DFT results

## rhombohedral MgO2Zn in R-3m, -1.5% (0001) biaxial strain, out-of-plane dimension fixed
DFT-LDA results
remark: without LO-TO splitting
highest zone-center phonon: 574 cm⁻¹